Computed values

We ran r²SCAN on Al substituting for Sn in SnGe9 (I-4m2) (1 in 5) and found that its substitution energy is -0.12 eV.